Compound  Space group  System  Theory  Result
rhombohedral ScAsO$_3$  R3m  -  HSEsol  V/N 14.1 A^3/atom
Cu2GeTe3  Imm2  (011) surface  r2SCAN  surface formation energy 0.40 J/m²
orthorhombic AlCr$_2$VB$_4$  Pmmm  -  PBEsol  mass per unit volume 5.41 g/cc; ΔE vs. competing phases -19 meV atom⁻¹; DOS at E$_F$ 0.39 per eV per atom
orthorhombic MgSiAsP  I2$_1$2$_1$2$_1$  -  a fit to the RPA's screening (on r2SCAN's bands)  range-separation parameter μ 1.18 Å⁻¹